{"compound": "InGaZnO4 (R3m) containing 3.1×10²¹ cm⁻³ of La_In defects (25% of In sites)", "system": "crystal with separate Ga and Zn layers, neutral dopants in a periodic supercell, undoped r2SCAN lattice parameters, without SOC", "method": "TASK on r²SCAN geometries", "remark": "not checked against measurements", "doped-to-undoped conduction band velocity ratio at the filling level for one electron per dopant, corrected for supercell band folding": 1.04, "spectral weight retained by the unfolded CB at the energy that one electron per dopant would fill it to [%]": 89, "La-derived fraction of the conduction band (CB) at the nominal Fermi level for one electron per impurity [%]": 0.9, "CB weight on replaced host atom (undoped, at E_F for n = N_dopant) [%]": 5.8}
{"compound": "indium phosphide (InP)", "system": "interstitial silicon atom (Si_i)", "method": "hybrid DFT (HSE06)", "remark": "a lower state may be missing; a charge may not be stable; the guest may have taken a host atom's site; this method missed its lab check", "trap level E_t − E_v (4+/2+) [eV]": 0.02, "trap depth E_c − E_t (4+/2+) [eV]": 1.40}
{"compound": "F adatom on freestanding monolayer buckled arsenene", "method": "dielectric-dependent range-separated hybrid r²SCAN", "stable charge state at midgap Fermi level [e]": 0.00, "upper limit of the stable charge-state range [e]": 1, "lowest thermodynamically stable charge state [e]": -1}
{"compound": "molybdenum (Mo)", "space_group": "Im-3m", "system": "interstitial oxygen atom (O_i), lowest-energy site, O coordinated by 6 Mo", "method": "DFT (r2SCAN)", "lowest of the three local vibrational mode energies of O (host atoms fixed) [meV]": 12, "second-lowest of the three local vibrational mode energies of O (host atoms fixed) [meV]": 12, "highest vibrational mode energy ħω of O (host atoms fixed) [meV]": 95}
{"compound": "[Cr(H2PO4)(H2O)5]²⁺ in aqueous solution", "system": "octahedral, quartet, ligand bound by 1 phosphoryl O, protonated at phosphoryl O ×2; ligand, in any protonation state: phosphate", "method": "ωB97M-V/SMD//B3LYP-D4 with no outer waters", "Cr charge in Knizia's intrinsic atomic orbital scheme [e]": 1.60, "intrinsic atomic orbital (IAO) charge of the H2PO4 ligand [e]": -0.55, "IAO charge per coordinated H2O (avg.) [e]": 0.19, "maximum hydrogen IAO charge [e]": 0.453, "N_α − N_β on Cr": 2.93}
{"compound": "gas-phase reaction Hf(CH3O)3Cp + cyclo[CH2SiH2CH2SiH2] → Hf(CH2SiH2CH2SiH2(cyclo[CHCHCHCHCH]))(CH3O)3", "system": "second reactant: a molecular model of a carbosilane ring of two Si; surface modeled: a low-k organosilicate", "method": "ωB97X-D3(BJ)", "Hirshfeld charge on Hf in the product [e]": 0.81, "Hirshfeld atomic charge of the silicon at the reaction centre in the product [e]": 0.34}
{"compound": "a free-standing (112) film of 8 cation layers cut from tetragonal (P42/nmc) HfO2", "system": "indexed on a 3.6 × 3.6 × 5.2 Å cell, with 2 × (O replaced by 2 F) on each face per 36 Å² cell", "method": "r²SCAN+rVV10", "remark": "not checked against measurements; it may have no barrier to the lower form; only metastable; the k-mesh can miss a band edge", "ionization energy of the surface with the higher vacuum level [eV]": 9.63, "E_vac − E_VBM at the surface with the lower E_vac [eV]": 9.60, "electron affinity (E_vac − E_C), higher-E_vac face [eV]": 4.17, "lower-vacuum-level-side electron affinity [eV]": 4.14, "calculated E_gap (counting any surface states) [eV]": 5.5}
{"compound": "SiCl4 on the fully Ge–H terminated Ge(110) surface", "system": "0.74 intact molecules per nm²", "method": "ωB97M-V//r²SCAN+rVV10", "remark": "not checked against measurements", "E_ads (negative for stable adsorption) [eV]": -0.36}
{"compound": "SiC", "space_group": "P63mc", "system": "interstitial Li at the single Shockley stacking fault (3,1) on (0001), 4H polytype, Zhdanov numbers counted towards the Si face, charge +1, relative to its lowest site in the bulk on the polar fault's lower-energy side", "method": "HSE06 on r²SCAN geometries (VASP)", "remark": "not checked against measurements; uncertain by about 0.005 eV from the potential step across the fault", "site energy E_site for a position adjacent to 4 C and offset 2.2 Å from the middle of the fault toward the anion-polar face [eV]": 0.014}
{"compound": "SrAu2", "space_group": "Imma", "system": "structure optimized with r2SCAN, axes chosen so that c > b > a", "method": "DFT-PBEsol", "ballistic conductance per unit area across the (001) plane [×10¹⁵ S/m²]": 0.406, "ballistic conductance per unit area across the (100) plane [×10¹⁵ S/m²]": 0.426, "ballistic conductance per unit area across the (010) plane [×10¹⁵ S/m²]": 0.304, "ballistic conductance per unit area across the (110) plane [×10¹⁵ S/m²]": 0.423, "ballistic conductance per unit area across the (101) plane [×10¹⁵ S/m²]": 0.426, "ballistic conductance per unit area across the (011) plane [×10¹⁵ S/m²]": 0.366}
{"compound": "non-crystalline ZrO2", "system": "reaction Zr-O + NH3 → Zr-NH2 + H-O of one molecule with one Zr-O bond, for one representative 2.02 Å Zr–O bond, attacked Zr coordinated by 7 O, leaving O by 3 Zr, at 107° and 145° to the breaking bond", "method": "r²SCAN on r²SCAN+rVV10 geometries", "remark": "barely checked against measurements; a learned potential made the glass; other bonds change too; probably about 0.2 eV too low, to judge by coupled cluster on molecules; the search is unsure in glasses with a metal; includes the molecule's move from another atom, where it may react more easily; the attacked bond doesn't fully break", "ΔE‡ relative to the molecule's lowest minimum beside the bond [eV]": 1.02}
{"compound": "(111) facet of CdF2", "system": "reaction Cd* + F* + CH3COOH(g) → Cd(CH3COO)* + HF(g) at a top Cd atom (originally bonded to 7 F), A = 1.50 nm² per surface cell", "method": "RPBE//r²SCAN+rVV10", "remark": "not checked against measurements", "ΔE of ligand uptake [eV]": 0.21}
{"compound": "net ALD reaction TiCl4(g) + 2 Si2H6(g) → TiSi2(s) + 6 H2(g) + 2 SiCl2(g)", "method": "optB88-vdW//rev-vdW-DF2", "remark": "this method missed its lab check, putting depositions too far uphill", "reaction energy without zero-point or thermal corrections [eV]": 2.61, "reaction free energy at 200 °C with each gas at 1 bar [eV]": -0.38, "reaction free energy at 300 °C with each gas at 1 bar [eV]": -0.94, "reaction free energy at 400 °C with each gas at 1 bar [eV]": -1.50}
{"compound": "clean Cu(111) surface", "system": "reaction [C4H9N]H* + RuO4 → [C4H9N]ORuO2(OH)* at a full inhibitor layer of butylamine (bound by BuNH2 → C4H10N* + ½ H2; 6.1 per nm²), 10 Pa gas pressure, 1.48 nm² cell", "method": "transition-state theory on rev-vdW-DF2//r²SCAN+rVV10", "remark": "not checked against measurements; an unconfirmed saddle; the adsorbed precursor is ionized, so this holds only at about one per cell; with estimated vibrations", "Arrhenius activation energy for reaction from the adsorbed state (250 °C) [eV]": 1.22, "log10 of the first-order rate constant for reaction of the adsorbed species, in s⁻¹, at 250 °C": 0.6}
{"compound": "reaction Ni(iPr-dad)2(g) + Al(CH3CH(CH2)CH3)3(g) → NiAl(s) + 8 CH3CCH(g) + 4 HCN(g) + 23/2 H2(g)", "system": "iPr-dad: 1,4-diisopropyl-1,4-diazabutadiene", "method": "ωB97M(2) with measured sublimation enthalpies and rev-vdW-DF2's formation energy of the solid", "remark": "the same calculation in ωB97M-V missed its lab check", "reaction enthalpy at 298 K [eV]": 22.77}
{"compound": "SiHMe3 adsorbed on amorphous SiO2 with 4.1 Si-CH3 per nm²", "system": "coverage 0.69 per nm², intact", "method": "r²SCAN+rVV10", "remark": "one small patch, and a learned potential made the glass", "surface distortion energy [eV]": 0.04, "deformation energy of the adsorbate [eV]": 0.01, "interaction energy of the deformed adsorbate and surface [eV]": -0.47, "E_ads,nl (nonlocal dispersion part of the adsorption energy) [eV]": -0.41}
{"compound": "gas-phase reaction Hf(MeCp)2(CH3)2 + Si(OH)2(OSiH3)2 → Hf(OSi(OH)(OSiH3)2)(MeCp)(CH3)2 + MeCpH", "system": "second reactant: a molecular model of a geminal silanol; surface modeled: silica; MeCpH: 1-methylcyclopentadiene", "method": "transition-state theory with Eckart tunneling on r²SCAN-D4//ωB97X-D3(BJ)", "remark": "not checked against measurements; part of the path wasn't followed, so the barrier may be higher", "common logarithm of the high-pressure limiting rate coefficient in cm³ molecule⁻¹ s⁻¹ at 100 °C": -21.3, "common logarithm of the high-pressure limiting rate coefficient in cm³ molecule⁻¹ s⁻¹ at 200 °C": -20.5, "common logarithm of the high-pressure limiting rate coefficient in cm³ molecule⁻¹ s⁻¹ at 300 °C": -20.0, "common logarithm of the high-pressure limiting rate coefficient in cm³ molecule⁻¹ s⁻¹ at 400 °C": -19.6}
{"compound": "a-Si3N4 slab terminated by NH2 (4.3 nm⁻²) and NH (4.3 nm⁻²)", "system": "reaction RuO4 → RuO4* (in which the surface's Si-N bond parts) at a full inhibitor layer of HCOOH (bound by HCOOH + NH2* → CHO2* + NH3; 4.3 per nm²), slab cell with a surface area of 1.16 nm²", "method": "HSE06-D3(BJ)//r²SCAN+rVV10", "remark": "not checked against measurements; from a constrained structure, not a true saddle; its edge-sharing tetrahedra may be unusually reactive; one patch of a glass that a learned potential made; other bonds change too; the slab has a lower form", "transition-state energy relative to the separated reactants [eV]": 1.77, "activation energy E_a referenced to the adsorbed state [eV]": 2.28, "E_TS(inhibited) − E_TS(uninhibited), each at its best site [eV]": 1.21}
{"compound": "one added water molecule (whole or as two hydroxyls) in amorphous InGaZnO4 (cooled at 3 K/ps)", "system": "at a site beside a void where it rests at charge 0 as two hydroxyls, with O bonded to In at 2.20 Å, In at 2.29 Å, In at 2.44 Å, and O bonded to Ga at 1.91 Å, Zn at 1.98 Å, Fermi level at the conduction band minimum, against water vapour", "method": "hybrid DFT (HSE06)", "remark": "a learned potential made the glass; not checked against measurements, and a related check on crystals missed; without dispersion; one site in one model", "E_f (q = 0) [eV]": -0.94}
{"compound": "amorphous Si46N32C26H28 (SiCN:H, [H] = 21 at.%)", "system": "one Xe atom, bottleneck ring of one model cell (11 Si, 5 C, 6 N), center-to-nearest-atom distance 1.83 Å in the undisturbed glass, minimum contact distance 2.49 Å (Xe···H)", "method": "r²SCAN on r²SCAN+rVV10 geometries", "remark": "not checked against measurements; the glass is a bond-switching model", "permeation barrier (highest point on the lowest-barrier path through the glass, relative to the free gas) [eV]": 2.05}
{"compound": "In-Ga-Zn oxide (amorphous, 1:1:4 metal atomic ratio)", "system": "O atom (bonded to 1 Ga and 2 Zn; 3.29 Å from the defect) at an O vacancy holding one H (charge +1; as H on metal; the missing O was bonded to 4 Zn; nearest metals Zn at 1.9 Å, Zn at 2.1 Å, Zn at 2.4 Å, Zn at 2.8 Å and Zn at 2.9 Å)", "method": "HSE06 on r²SCAN geometries", "remark": "such values missed their lab check; a learned potential made the glass", "¹⁷O quadrupolar coupling constant C_Q [MHz]": -3.90}
{"compound": "gaseous Ta(NtBu)H", "system": "name: (tert-butylimido)hydridotantalum", "method": "ωB97X-D3(BJ)", "remark": "a ground state's spin is unsure; lacks the spin-orbit correction", "R_Ta–N [angstrom]": 1.734, "tantalum–hydrogen distance (centre to ligand) [angstrom]": 1.790, "angle between the Ta–H and Ta–N bonds [deg]": 104}
{"compound": "short-circuited TiN(111)/Hf0.5Zr0.5O2(001)/TiN(111) capacitor with a polar Pca2_1 film and Ti-terminated electrodes", "system": "8 cation planes thick, ordered alloy, rock-salt TiN strained to fit the film, abrupt single-domain model, polarization counted from cubic fluorite, with Ti in place of all the outermost cations at its top interface", "method": "PBEsol on r²SCAN+rVV10 geometries", "remark": "not checked against measurements; sensitive to spin; such voltages were far off in lab checks, mostly with the wrong sign", "built-in bias from the top-minus-bottom electron barrier difference at zero electric displacement [V]": 0.30}
{"compound": "Ru(CH2CHCHCH) adsorbate on Ru(10-15)", "method": "rev-vdW-DF2", "remark": "this method missed its lab check", "formation energy, ΔE_form, using solid Ru, CH4 gas and H2 gas as references [eV]": 2.54}